Simulation summary

[GGA-PBEsol] Cu2In2HfSnO8 in No. 44: formation energy from the elements = -1.60 eV/atom
[vdW-DF-cx] MnFe4Pt2Ni3 in No. 6, uniaxial strain ∥ [010]: +1%: magnetic moment per atom = 1.72 μ_B/atom
[r²SCAN] SnCdO2, free-standing 2D crystal: mean 2D Young's modulus = 20.99 N/m
[DFT-LDA] YScInN3 in No. 8, +3% shear deformation between [001] and [010]: harmonic mean of the directional hole effective masses = 0.451 m₀